[RPBE//r2SCAN+rVV10] silanol-terminated SiO2(101) in the α-cristobalite structure, α_OH = 4.9 OH/nm² (single silanols only), reaction O-AlMe(OiPr)* + O3 → O-Al(OiPr)(OOOMe)* (oxidant's insertion; following O-H* + AlMe2(OiPr) → O-AlMe(OiPr)* + CH4; the grafted Al is bonded to one O and one OH of the surface), periodic surface cell, 1.63 nm² (remark: not checked against measurements): adsorption energy prior to reaction, negative for binding = 0.22 eV, reaction energy from separated reactants to product = -2.50 eV
[RPBE//r2SCAN+rVV10] (2×1)-reconstructed Si(100) carrying one H on every dimer atom, etch step (*Si)2(*SiH)SiH + H2O2(g) → (*Si)2SiH(OH) + *SiH(OH) (H2O2 breaking the Si-Si dimer bond), 1.18 nm^2 surface supercell (remark: not checked against measurements): pre-reaction adsorption energy, negative for a bound state = 0.11 eV, E_rxn at the lowest-energy site found, separated reactants → product = -4.32 eV
[RPBE//r2SCAN+rVV10] Si0.5Ge0.5(100)(2×1) with one H per dimer atom, etch step Cl2(g) → Cl (on a further Ge) + Cl (on a further Si), with the surface's Ge-Si parted (the first reaction of Cl2 near the Ge-Si dimer bond of (*Si)2(*SiH)GeH), initial Ge site coordination: 1 H at 1.54 Å + 3 Si at 2.40/2.41/2.44 Å, A_cell = 1.22 nm² (remark: not checked against measurements; one random arrangement of the alloy): pre-reaction adsorption energy, negative for a bound state = 0.08 eV, reaction energy relative to the separated reactants = -2.38 eV